First-principles data

BaF6Ni2 (space group Fm-3m) by PBEsol+U → frequency of the most intense infrared-active mode 461 cm^-1, IR intensity of the strongest mode 1151 km/mol per formula unit, volume-normalised total infrared band strength 16.77 km/mol per Å³, ratio of strongest-line to total infrared intensity (I_max/I_tot) 54 %, frequency of the highest optical mode at q = 0 neglecting LO–TO splitting 552 cm^-1
Al3O6V (space group R-3) by r²SCAN+U → shear modulus of elasticity 137 GPa, E-modulus 346 GPa